Simulation summary

Crystal, Symmetry, Method, Result
Al3 Cu2 Ni1, P4/mmm, PET-OMat-S (machine-learned potential), elastic stiffness coefficient c44 87.26 GPa; Poisson's ratio (Voigt–Reuss–Hill average) 0.358
Al3 Co1 Pt4, P3m1, PET-OMat-S (machine-learned potential), elastic stiffness coefficient c44 55.87 GPa